Simulation summary

LC-ωPBE-D3(BJ)/SMD//B3LYP-D4 run on H₃O⁺-assisted cleavage of the Si–N bond of Si(NHSiH₃)₂(OH)-NHSiH₃ (a Si3N4 model cluster) by H₃PO₄ in water, microsolvated by 3 additional H2O, c(preassociated etchant) = 1 mol/L, associative path (remark: this method missed its lab check; the change with temperature is unreliable; ωB97M-V's Si-N barriers are far below those from measured etch rates) finished: log10(k_Eyring/s⁻¹) per bond at 80 °C with 1 mol/L pre-associated etchant = 6.8, log10(k_Eyring/s⁻¹) per bond at 160 °C with 1 mol/L pre-associated etchant = 6.0
rev-vdW-DF2 run on atomic F on F-precovered Ir(211) (5.5 F/nm²), supercell area of 1.09 nm² finished: shortest interfacial F–Ir bond, adsorbate F to surface Ir = 1.89 Å
HSE06 run on rhombohedral yttrium oxyfluoride (space group R3̄m), substitutional Ta on the Y site, each chemical potential set to the energy per atom of the pure element (remark: a hybrid suits this metal reservoir poorly; not checked against measurements) finished: defect formation energy with E_F halfway between the VBM and CBM = 2.90 eV, lowest-formation-energy charge state at midgap = 2 e, formation energy at the VBM for charge state +2 = -3.73 eV, formation energy at the VBM for charge state +1 = 0.88 eV, formation energy at the VBM for charge state 0 = 5.98 eV, formation energy at the VBM for charge state -2 = 18.06 eV
HSE06 (partly with r2SCAN force constants) + T-matrix and Boltzmann transport run on zinc-blende boron phosphide, substitutional Ge on the B site, [defect] = 1×10²⁰ cm⁻³, q = +1, ignoring scattering from mobile carriers (remark: the same calculation in r2SCAN missed its lab check on dopants that give free carriers; from a small supercell, whose images affect the defect strongly) finished: average defect scattering rate of 1.5 THz phonons from the force-constant difference alone = 0.011 ns⁻¹, average defect scattering rate of 2 THz phonons from the force-constant difference alone = 0.036 ns⁻¹, average defect scattering rate of 3 THz phonons from the force-constant difference alone = 0.20 ns⁻¹, average defect scattering rate of 4 THz phonons from the force-constant difference alone = 0.75 ns⁻¹, average defect scattering rate of 6 THz phonons from the force-constant difference alone = 8.3 ns⁻¹, average defect scattering rate of 8 THz phonons from the force-constant difference alone = 60 ns⁻¹
HSE06 on r2SCAN+rVV10 geometries run on zinc blende ZnO with Be on 50% of the cation sites, stress-free, one quasi-random Zn24Be24O48 cell (remark: this method missed its lab check) finished: calculated energy gap (counting any defect levels) = 4.3 eV
harmonic transition-state theory on rev-vdW-DF2 run on H₂O* → OH* + H* on Mo(110) precovered with 2.7 CH₂CHCH₂/nm², supercell area of 1.12 nm² (remark: this method missed its lab check on clean surfaces' barriers) finished: lg(k_fwd/s⁻¹) at 200 °C = 10.4, lg(k_fwd/s⁻¹) at 300 °C = 10.8, lg(k_fwd/s⁻¹) at 400 °C = 11.0, log10 of the reverse rate constant in s⁻¹ at 300 °C, per site at unit coverages = -1.2
LDA run on SrHfO₃ perovskite with 2 Al on Hf sites and 1 oxygen vacancy per 8 f.u., lowest arrangement found, stress-free, space group Amm2, pseudocubic axes a ≤ b ≤ c, single domain at 0 K and fixed strain (remark: the same calculation in r2SCAN+rVV10 missed its lab check) finished: average static permittivity ⟨ε_s⟩ = 26.2, static dielectric constant along a = 24.9, static κ along the b axis = 24.9, static permittivity ε_c = 28.7
ωB97M-V//ωB97X-D3(BJ) run on gas-phase dissociation Cr(acac)3⁺ → Cr(acac)2⁺ + acac, acac: acetylacetonato (remark: not checked against measurements; a ground state's spin is unsure; spin-contaminated) finished: energy of dissociation at 0 K = 2.34 eV
HSE06 on r2SCAN geometries run on amorphous InGaZnO4 (cooled at 270 K/ps), O atom (of a hydroxyl; neighbours Ga at 1.95 Å (which has 4 O), In at 2.29 Å (6 O); H at 0.974 Å; 0.97 Å from the defect) at interstitial H (charge -1; as a hydroxyl; nearest metals Ga at 2.4 Å, In at 2.5 Å, Zn at 2.6 Å, In at 2.7 Å and Zn at 2.7 Å) (remark: such values missed their lab check; a learned potential made the glass; it may ionize in a larger cell; metals trap two of the electrons, and in HSE06 such forms are almost never as stable as charge +1; includes a lasting rearrangement of the glass) finished: ¹⁷O C_Q = -5.84 MHz, asymmetry parameter η of the electric field gradient tensor = 0.61
HSE06 on r2SCAN geometries run on amorphous In-Ga-Zn oxide (In:Ga:Zn = 1:1:2), 36 Zn atoms, defect-free, quenched sample 2 (remark: such values missed their lab check; a learned potential made the glass) finished: mean absolute ⁶⁷Zn quadrupolar coupling constant C_Q over all sites = 24.3 MHz, ⁶⁷Zn QCC C_Q (mean magnitude over the 29 atoms with oxygen coordination number 4) = 24.2 MHz, ⁶⁷Zn QCC C_Q (mean magnitude over the 5 atoms with oxygen coordination number 5) = 17.5 MHz
LAK on r2SCAN geometries run on indium zinc oxide (amorphous, 1 In per 3 Zn), H atom (of a hydroxyl; nearest O at 0.988 and 2.70 Å; its O has Zn at 2.07 Å (which has 4 O), Zn at 2.13 Å (4 O), Zn at 2.24 Å (4 O)) at interstitial H (charge -1; as a hydroxyl; nearest metals Zn at 2.2 Å, Zn at 2.4 Å, Zn at 2.4 Å, Zn at 2.4 Å and Zn at 2.4 Å) (remark: such values missed their lab check, which had only other elements; a learned potential made the glass; it may ionize in a larger cell; metals trap two of the electrons, and in HSE06 such forms are almost never as stable as charge +1) finished: ²H quadrupole coupling constant C_Q = 0.237 MHz, asymmetry parameter η of the electric field gradient tensor = 0.02
RPBE on rescaled r2SCAN geometries run on ZrN (space group Fm-3m), interstitial Cl, most stable site, Cl takes a site of N and pushes that atom out, Cl next to 4 N and 6 Zr, host N displaced off the lattice sites, Cl taken from HCl with release of H2 (remark: not checked against measurements; the small cell strains the interstitial, raising its energy) finished: solution energy without ZPE correction = 7.54 eV, zero-point-corrected dissolution energy (zero-point term from r²SCAN) = 7.56 eV
r2SCAN+rVV10 run on bare W(110), reaction Hf(NMe2)4 → C8H23HfN4* + H* (by C-H scission; Hf(NMe2)4 = tetrakis(dimethylamido)hafnium) at a full inhibitor layer of methanethiol (bound by MeSH → CH3S* + ½ H2; 8.1 per nm²), 1.48 nm² cell finished: q_B(reacting W, TS) from Bader charge analysis = 0.25 e, q_B(reacting C, TS) from Bader charge analysis = 0.46 e, q_B(reacting H, TS) from Bader charge analysis = -0.29 e
transition-state theory on rev-vdW-DF2//r2SCAN+rVV10 run on amorphous HfO₂ surface bearing 6.7 OH groups per nm², methoxytrimethylsilane adsorbed, A = 1.19 nm², P = 10 Pa (remark: not checked against measurements; one patch of a glass that a learned potential made) finished: lg θ_eq for molecular adsorption at 250 °C, with no reactions considered = -5.5
r2SCAN+rVV10//rev-vdW-DF2 run on reaction Al(Me-amd)I2* → AlI2* + Me-amd* on Al-terminated θ-CuAl2(001), Me-amd: N,N'-dimethylacetamidinate (remark: this method puts whole depositions too far uphill) finished: energy change of the surface reaction, each species adsorbed on its own = 0.23 eV
harmonic transition-state theory on rev-vdW-DF2 run on reaction Ni(acac)2* → Ni(acac)* + acac* on Al/Ni-terminated NiAl(110), acac: acetylacetonate (remark: this method missed its lab check on barriers; no saddle was found on the path) finished: lg(k_fwd/s⁻¹) at 200 °C = 10.7, lg(k_fwd/s⁻¹) at 300 °C = 11.3, lg(k_fwd/s⁻¹) at 400 °C = 11.7, log10 of the reverse rate constant in s⁻¹ at 300 °C, per site at unit coverages = 5.0, log₁₀ of the surface reaction probability per collision from the gas phase at 300 °C = 0.0